With r2SCAN, we obtain for Sr3Ga3Ge2TaO14 [P321] a CBM effective mass of 0.47 m₀.

Calculations on MnSiS4 [C2/m] with r2SCAN+rVV10 yield a CBM effective mass of 0.74 m₀.

With r2SCAN+rVV10, we obtain for Tl2PbBr2F2 [I4/mmm] a CBM effective mass of 0.61 m₀.

With r2SCAN+U+rVV10, we obtain for K2MnSnI6 [R-3] a CBM effective mass of 0.64 m₀.

With r2SCAN+U, we obtain for NaMnPO4 [Cmcm] a CBM effective mass of 0.48 m₀.

Calculations on wurtzite MnO with r2SCAN+U yield a CBM effective mass of 0.36 m₀.

With r2SCAN+rVV10, we obtain for Sr2BiInSe5 [Cmc21] a CBM effective mass of 0.25 m₀.

With r2SCAN+U, we obtain for Nb3Mo(PO4)6 [R3] a CBM effective mass of 6.90 m₀.